DFT results

With DFT-HSE06, we obtain for Mg$_2$CdS$_3$ (space group Fdd2, #43) a calculated bandgap energy of 3.6 eV. Calculations on MgZn$_2$Se$_3$ (space group Cmc2$_1$, #36) with DD-r2SCANH with spin-orbit coupling yield a calculated bandgap energy of 3.4 eV. With DFT-r2SCAN, we obtain for ordered Cd$_{0.75}$Zn$_{0.25}$S (space group P$\bar{4}$3m, #215) a calculated bandgap energy of 1.7 eV. With DFT-r2SCAN, we obtain for RhNbO$_4$ (space group C2/m, #12) a calculated bandgap energy of 1.1 eV.